DFT results

Zn-doped GaAs (10^19.6 cm⁻³) grown at 795 °C with an anion share of 0.6 by VASP (PBEsol with hybrid band edges) -> log10 of the solubility limit in cm⁻³ 20.06, dopant supersaturation -0.188 eV